Simulation summary

When an O atom (bonded to 1 In and 2 Ga; 2.72 Å from the defect) at an O vacancy holding one H (charge -1; as H on metal; the missing O was bonded to 3 In; nearest metals In at 1.7 Å, In at 1.9 Å, In at 2.4 Å, Ga at 3.4 Å and In at 3.4 Å) in amorphous In-Ga oxide (In:Ga = 1:1) is calculated with LAK on r2SCAN geometries (remark: such values missed their lab check; a learned potential made the glass; metals trap two of the electrons, and in HSE06 such forms are almost never as stable as charge +1), the nuclear quadrupole coupling constant C_Q of ¹⁷O is 4.65 MHz.
We ran RPBE on a 4-atom Mo cluster on bare ZrN(100) (lowest form found, unreacted with the surface) (remark: the same calculation in r2SCAN+rVV10 missed its lab check) and found that its binding energy per atom relative to isolated adatoms (positive = bound) is 1.44 eV, its adatom detachment energy (one atom, final state an isolated adatom) is 2.68 eV, its E_f/atom, referenced to the bulk metal is 1.80 eV, its binding energy per atom relative to free atoms (positive = bound) is 3.85 eV and its fragmentation energy into adsorbed clusters of 2 and 2 atoms is 2.34 eV.
We ran DFT-PBEsol on perovskite SrTiO3 with 4 Ca for Sr in 8 formula units (one quasi-random cell, (001) film clamped to the lattice of LaNiO3, space group Pm) (remark: not checked against measurements; for one orientation of the dopants) and found that its mean in-plane stress σ_∥ (tension positive) is -4.6 GPa and its biaxial epitaxial strain η (negative = compressive, positive = tensile) is -1.75 %.
We ran r2SCAN+rVV10 on one H2O molecule in a-SiCN:H with 39 at.% H (modeled as Si36N22C28H54) (most favorable site in one cell, center to nearest glass atom 2.09 Å before insertion, shortest contact after insertion 1.90 Å for H–N, no thermal motion) (remark: the glass is a bond-switching model; for the intact gas, which may also react with the glass) and found that its harmonic wavenumber ν̃ of the 7th highest guest mode in a rigid glass matrix is 210 1/cm, its harmonic wavenumber ν̃ of the 8th highest guest mode in a rigid glass matrix is 170 1/cm and its harmonic wavenumber ν̃ of the 9th highest guest mode in a rigid glass matrix is 100 1/cm.
When the CCHCHCCCHO + O → CCHCHCCCO + OH reaction with all species adsorbed on Rh(211) is calculated with harmonic transition-state theory on rev-vdW-DF2 (remark: this method missed its lab check on barriers), the log10 of the forward rate coefficient in s⁻¹ per surface site at 200 °C, for unit coverages of the reactants is 0.2, the log10 of the forward rate coefficient in s⁻¹ per surface site at 300 °C, for unit coverages of the reactants is 2.5, the log10 of the forward rate coefficient in s⁻¹ per surface site at 400 °C, for unit coverages of the reactants is 4.1 and the log10 of the reverse rate constant in s⁻¹ at 300 °C, per site at unit coverages is 1.5.
We ran r2SCAN with a full core hole on an O atom (of a hydroxyl; neighbours Ga at 2.02 Å (which has 5 O), In at 2.06 Å (5 O); H at 0.981 Å; 0.98 Å from the defect) at interstitial H (charge +1; as a hydroxyl; nearest metals Ga at 2.5 Å, Ga at 2.6 Å, Zn at 2.6 Å, In at 2.7 Å and Ga at 2.9 Å) in amorphous InGaZnO4 of low density (5.24 g/cm³) (1 eV broadening, energy scale calibrated to ZnO's measured peak) (remark: not checked against measurements; a learned potential made the glass) and found that its σ_abs at the only O K-edge peak is 1.14 Mb.
We ran hybrid DFT (HSE06) on F on O's site next to interstitial H in HfZrO4 in Pc (polar orthorhombic phase, Hf and Zr in alternate (001) planes, charge -1, spin 1/2, on the O site with 1 Hf and 2 Zr at a mean 2.11 Å, about C1 symmetry, nucleus: Zr with 1 H at 2.04 Å, 6 O at 2.06 to 2.55 Å and 1 F at 2.50 Å, 3.51 Å from the atom with the most spin) (remark: hardly checked against measurements for such a metal; this charge is never the stable one; much of the isotropic part may be the PAW potential's error; the isotropic part is numerically unsure by about 3 MHz; the orbital term is left out, and may be large; the isotropic part lacks core polarization) and found that its A(⁹¹Zr) principal value (smallest in magnitude) is 1.95 MHz, its intermediate-magnitude principal value of the ⁹¹Zr hyperfine tensor is 21.6 MHz and its largest-magnitude principal value of the ⁹¹Zr hyperfine tensor is 26.2 MHz.
We ran PBEsol ΔSCF on r2SCAN+rVV10 geometries on a C atom (bonded to 3 H and C; one of 2 alike) of gaseous isopropoxodimethylgallium (GaMe2(OiPr)) (molecule in isolation) (remark: its lab check passed, but lacked some of these elements) and found that its carbon 1s ionisation energy referred to the vacuum level and calibrated against one measured line is 290.15 eV and its C 1s BE shift from C with 4 bonded H neighbors in CH4 vapor is -0.69 eV.
We ran r2SCAN ΔSCF on an In atom (neighbours O at 2.08, 2.13, 2.17 and 2.24 Å; H at 1.89 Å; nearest metal In at 3.17 Å; 1.88 Å from the defect) at an O vacancy holding one H (charge +1; as H on metal; the missing O was bonded to 3 In; nearest metals In at 1.9 Å, In at 2.0 Å, In at 2.9 Å, In at 3.6 Å and In at 3.7 Å) in In2O3 with an amorphous structure (remark: not checked against measurements; a learned potential made the glass; without the cell's charged background, about 0.2 eV higher per unit of positive charge) and found that its In 3d core-level binding energy shift relative to the In average in the defect-free film is 0.53 eV.
We ran rev-vdW-DF2//r2SCAN+rVV10 on the etch step (*Si)2(*SiCl)Si• + CF3I(g) → (*Si)2(*SiCl)SiI + CF3(g) (the dangling bond taking I from CF3I) on Si(100)-(2×1), with one Cl on each dimer atom (1.18 nm² cell) (remark: r2SCAN+rVV10 missed its lab check on barriers; no saddle was found; semilocal DFT tends to lower or remove radicals' barriers) and found that its effective barrier (largest energy rise from an earlier to a later state along the pathway, including desorption) is 0.16 eV.
When cleavage on the (110) plane of Pt in Fm-3m (cut between atomic planes 1.39 Å apart) is calculated with DFT (r2SCAN) (remark: a lower, probably false magnetic state was set aside), the rigid-body separation energy E_sep at a crack opening of 1.4 Å is 3.098 J/m^2, the rigid-body separation energy E_sep at a crack opening of 1.9 Å is 3.771 J/m^2, the rigid-body separation energy E_sep at a crack opening of 2.6 Å is 4.230 J/m^2, the rigid-body separation energy E_sep at a crack opening of 3.6 Å is 4.458 J/m^2 and the unrelaxed cleavage energy at full separation is 4.514 J/m^2.
When the reaction Al* + 3 F* + 3 HBr(g) → Al vacancy + AlBr3(g) + 3 HF(g) at a top Al atom (originally bonded to 3 F and 3 O) on fluorine-passivated α-Al2O3(0001) with 10.2 fluorine atoms per nm² (for a reconstructed variant of the surface, lateral cell area 1.37 nm²) is calculated with RPBE//r2SCAN+rVV10 (remark: r2SCAN+rVV10 missed its lab check on which materials etch; the starting site has a lower form; the surface has many rebuilt forms, and lower ones may exist), the total reaction energy per atom removed is 3.44 eV.
When the reaction Mo(NMe2)4 → Mo(NMe2)3* + NMe2* (Mo(NMe2)4 = tetrakis(dimethylamido)molybdenum) at a full inhibitor layer of bis(dimethylamino)dimethylsilane (bound by SiMe2(NMe2)2 → SiC6H17N2* + ½ H2; 2.0 per nm²) on bare Mo(110) (1.54 nm² cell) is calculated with rev-vdW-DF2//r2SCAN+rVV10 (remark: not checked against measurements; a product has no bond to the surface, and might desorb; the inhibitors move aside, over an unknown barrier), the final-state energy with products adsorbed, relative to reactants at infinite separation is 0.75 eV.
When an extra La atom in organosilicate glass (SiCOH) with CH2 as a quarter of its bridges (charge +3, Fermi level at mid-gap, mean over cells' lowest sites) is calculated with r2SCAN+rVV10 on r2SCAN geometries (remark: not checked against measurements; the glass is a bond-switching model), the insertion energy relative to bulk La is 1.65 eV and the solution energy relative to a free lanthanum atom is -2.56 eV.
When gaseous GeH3(SiH3) (name: (silyl)germane) is calculated with ωB97M-V//ωB97X-D3(BJ), the Ge 4p contribution to the hole orbital after ionisation without geometry relaxation is 36 %, the Si 3p contribution to the hole orbital after ionisation without geometry relaxation is 34 %, the H 1s contribution to the hole orbital after ionisation without geometry relaxation is 24 %, the contribution from outside the free atoms' occupied shells to the orbital emptied by vertical ionisation is 5 % and the r_rms (ionized orbital, vertical ionization) is 1.8 Å.
We ran RPBE//r2SCAN+rVV10 on the reaction In(CH3)2* + F* → In vacancy + InF(CH3)2(g) at a top In atom (originally bonded to 6 F) on InF3(01-12) surface (1.17 nm^2 surface supercell) (remark: not checked against measurements; a state may be metastable) and found that its E_des(etch product) is 1.04 eV.
When aqueous-phase Si–N bond scission by HF + H3O⁺ in the SiBN model cluster Si(NH2)3-NHBH2 (3 extra explicit H2O, [preassociated etchant] = 1 M, associative mechanism) is calculated with LC-ωPBE-D3(BJ)/SMD//B3LYP-D4 (remark: this method missed its lab check; probably overstates the barrier, as another protonated group would leave first; ωB97M-V's Si-N barriers are far below those from measured etch rates), the Gibbs free energy of activation ΔG‡ at 25 °C for the greatest climb from the reactants or any previously reached minimum is 117.8 kJ/mol and the log10(k_Eyring/s⁻¹) per bond at 25 °C with 1 mol/L pre-associated etchant is -7.8.
We ran DFT (r2SCAN) on a Ga atom (with a share of the trapped electrons; neighbours O at 1.85, 1.88 and 1.90 Å; nearest metal In at 2.55 Å; 1.7 Å from the defect) at an O vacancy (charge 0; the missing O was bonded to 1 In, 1 Ga and 2 Zn; nearest metals Ga at 1.7 Å, In at 1.9 Å, Zn at 2.4 Å, Zn at 2.9 Å and Zn at 2.9 Å) in amorphous In-Ga-Zn oxide (In:Ga:Zn = 3:1:2) (remark: a learned potential made the glass; includes a lasting rearrangement of the glass) and found that its Δn_s in the atomic sphere relative to the same atom without the defect is 0.10.
We ran binary-encounter-Bethe (BEB) theory on Hartree-Fock orbitals with an ωB97M-V threshold on gaseous SiCl(OH)3 (name: chlorotrihydroxysilane) (remark: not checked against measurements) and found that its σ_max (total electron-impact ionization) is 10.3 Å² and its peak position of the electron-impact ionization cross section is 87 eV.
We ran harmonic transition-state theory on rev-vdW-DF2 on the reaction CH3C(C)CH* → CH3CC* + CH* on Si-terminated TaSi2(10-12) (remark: this method missed its lab check on barriers) and found that its log10 k_fwd (s⁻¹) at 200 °C is -3.6, its log10 k_fwd (s⁻¹) at 300 °C is -0.7, its log10 k_fwd (s⁻¹) at 400 °C is 1.3 and its log10 of the reverse rate constant in s⁻¹ at 300 °C, per site at unit coverages is 2.2.
When the reaction Ti(N(CH3)2)4* → Ti(CH3NCH2)(N(CH3)2)3* + H* on Si-terminated C54-TiSi2(111) is calculated with optB88-vdW//rev-vdW-DF2 (remark: this method puts whole depositions too far uphill), the Δ_rE for separately adsorbed species is 0.30 eV.
When an extra Y atom in amorphous InGaZnO4 (charge +3, Fermi level at mid-gap, mean over cells' lowest sites) is calculated with DD-PBE0 on r2SCAN geometries (remark: not checked against measurements; a learned potential made the glass), the solution energy relative to a free yttrium atom is -13.03 eV.
We ran B2GP-PLYP-D3(BJ)//ωB97X-D3(BJ) on the gas-phase dissociation Hacac → CH3C(O)CHC(CH2)OH + H (parent molecule: acetylacetone (enol)) (remark: not checked against measurements) and found that its 0 K bond dissociation energy is 3.86 eV.
When NiI2 on Al/Ni-terminated NiAl(110) is calculated with RPBE//rev-vdW-DF2 (remark: the same calculation in rev-vdW-DF2 missed its lab check), the adsorption energy, with more negative values meaning stronger binding is -2.28 eV and the formation energy referenced to solid Ni and gas-phase HI and H2 is -1.88 eV.